First-principles data

With PBE0, we obtain for AlGa₃In₂Sb₆ (space group P1) a calculated bandgap of 1.31 eV.
With DFT-PBEsol, we obtain for Si₃Sn (space group Fmm2) a B_0 of 69 GPa.
With DFT-r2SCAN, we obtain for As₄BeCdSi₂ (space group I4̄) (-2.25% strain applied along the [001] axis) a strain energy of 2.747 meV per atom and a uniaxial stress (+ tensile, − compressive) of -1.786 GPa.
Calculations on Ca₄ScSe₆Y (space group C2/m) with MACE-MPA-0 (machine-learned potential) yield a mean atomic volume of 24.8 A^3/atom.
Calculations on AsAuBa₂ (space group R3̄m) with GW (G0W0@r²SCAN) yield a calculated smallest valence-to-conduction band gap at the same k-point of 1.097 eV.
Calculations on Al6PAs5 (space group P-4m2) with TM yield a mean atomic volume of 22.2 A^3/atom.
With DFT-HSE06, we obtain for CIn₂S (space group P4̄m2) a calculated bandgap of 1.20 eV.
With DFT-PBEsol, we obtain for Sb₂SnSrZn (space group Cmc2₁) a formation energy per atom of -0.41 eV/atom.
Calculations on lead polonide (PbPo) (space group F4̄3m) with DFT-HSE06 yield a formation energy per atom of -0.14 eV/atom.
With DFT-r2SCAN, we obtain for Ag₃Cl₄Cu (space group I4̄2m) (+1.2% isotropic strain within the (100) plane) (remark: without LO-TO splitting) a highest optical phonon frequency at Γ of 233 1/cm.
Calculations on Cd₃S₂Se₄Zn₃ (space group P3m1) with M06-SX yield a calculated bandgap of 1.88 eV.
Calculations on Al₂AuPt₂Ru (space group P4̄m2) with DFT-r2SCAN yield a crystal density of 11.73 g/cm^3, a mean NN distance of 2.551 Å, a unit-cell parameter a of 4.051 Å, a c-axis lattice parameter of 6.403 Å and a mean Au-site bond distance (CN = 4) of 2.685 Å.
Calculations on Cd2Ge2AsP3 (space group C2) with HISS yield a mean atomic volume of 22.7 A^3/atom.
Calculations on Ba₂MgO₃ (space group P3̄m1) with rSCAN yield a calculated bandgap of 2.52 eV.
Calculations on AgCuSnTe₄Zn (space group I4̄) with DFT-PBEsol yield a mean atomic volume of 29.5 A^3/atom.
With WC, we obtain for N₄Ta₂TiZr (space group P3m1) an electronic DOS in a window of about ±0.2 eV centered on the Fermi energy of 0.360 states/eV per atom.
Calculations on Au2MnZrSe4 (space group Fmm2) with PET-OMat-S+D3(BJ) (machine-learned potential) yield a mean atomic volume of 25.7 A^3/atom.
Calculations on N₆PVZn₄ (space group Cm) with DFT-r2SCAN (remark: without LO-TO splitting) yield a highest optical phonon frequency at Γ of 922 1/cm.
Calculations on Ba₂Co₂F₂OSe₂ (space group I4/mmm) with DFT-HSE06 yield an elastic constant C44 of 35.60 GPa, a highest spin magnetic moment among all atomic sites of 2.630 μ_B, a Poisson's ratio (Voigt–Reuss–Hill average) of 0.282, a longitudinal acoustic velocity (polycrystalline average) of 4.394 km/s, a transverse acoustic velocity v_T in polycrystalline form of 2.423 km/s and a Debye temperature from elastic constants of 301.2 K.
Calculations on Cl₃CsIKPd (space group Pm) with DFT-HSE06 yield an average distance between each Cl atom and its closest neighbour of 2.330 Å and an average distance between each I atom and its closest neighbour of 2.589 Å.
With OFR2, we obtain for BaGePdSi₂ (space group I4mm) an electronic DOS in a window of about ±0.2 eV centered on the Fermi energy of 0.344 states/eV per atom.
Calculations on In₂LaSc₄Te₄Y (space group I4mm) with DFT-PBEsol yield a mean atomic volume of 26.1 A^3/atom.
With MACE-MPA-0 (machine-learned potential), we obtain for diamond (carbon) (-2.4% strain applied along the [111] axis) a strain energy of 11.35 meV per atom and a uniaxial stress (+ tensile, − compressive) of -27.43 GPa.
Calculations on Al₂B₂InN₅ (space group Imm2) (+3% strain applied along the [001] axis) with DFT-HSE06 (remark: without LO-TO splitting) yield a highest optical phonon frequency at Γ of 959 1/cm.